Computed values

compound & symmetry & case & method & remark & result \\
\hline
cubic Sc2O3 & Ia-3 & N on O's site next to a vacancy of O, in its lowest form at each charge & DD-r2SCAN & the supercell may bias an open shell's anisotropy; not checked against measurements & minimum dE_f/dε over defect orientations for biaxial tensile strain in the (001) plane, charge state 0 -43 meV/%; maximum dE_f/dε over defect orientations for biaxial tensile strain in the (001) plane, charge state 0 -29 meV/%; rate of change of the formation energy with uniaxial-stress tensile strain along [110], q = 0, lowest value over orientations -33 meV/%; highest slope of formation energy vs. tensile strain among defect orientations, uniaxial stress along [110], charge 0 0 meV/% \\
amorphous indium zinc oxide with an atomic In:Zn ratio of 1:5 & - & O atom (bonded to 4 Zn; 3.18 Å from the defect) at an O vacancy (charge 0; the missing O was bonded to 4 Zn; nearest metals Zn at 1.6 Å, Zn at 1.7 Å, Zn at 1.8 Å, Zn at 2.0 Å and Zn at 3.4 Å) & LAK on r2SCAN geometries & such values missed their lab check; a learned potential made the glass & ¹⁷O quadrupolar coupling constant C_Q -1.71 MHz \\
wurtzite GaN & P63mc & Fe on Ga's site next to P on N's site, charge 0, spin 5/2, about C3v symmetry, nucleus: Ga with 4 N at 1.94 to 1.96 Å, 3.22 Å from the atom with the most spin, mean of 6 alike & r2SCAN on HSE06 geometries & - & e²qQ/h for ⁶⁹Ga 4.58 MHz; integrated spin magnetization in the atom's Voronoi volume 0.010 electrons \\
a 3-atom Co cluster on bare rutile TiO2(110) & - & lowest form found, unreacted with the surface & r2SCAN+rVV10 & this method missed its lab check; an atom lies within the surface; the lowest form lies wholly beneath the top layer; depends on the slab's thickness & E_b/n relative to isolated adatoms (positive = attractive) -0.13 eV; energy to remove one atom from the cluster as an isolated adatom -0.16 eV; mean adsorption energy per atom relative to free atoms (positive = exothermic) 3.24 eV \\